Computed values

compound; symmetry; case; theory; remark; result
BaSrAl7Ga; Cm; -; MACE-MPA-0 (machine-learned potential); -; formation energy -0.27 eV per atom
rhombohedral Li2BiNbO6; R-3, rhombohedral; (11-20) surface, 10.5 Å film; DFT-PBE; -; VBM depth below vacuum 7.12 eV
anti-Ruddlesden-Popper Ca4P2O; -; (100) surface, 9.0 Å film; DFT-PBE; -; VBM depth below vacuum 2.97 eV
LiNbO2; P63/mmc; F substituting for O, 1 in 16; DFT (LDA); doubtful; "net spin magnetization integrated over the cell 0.125 μB; maximum local spin moment 0.017 μB"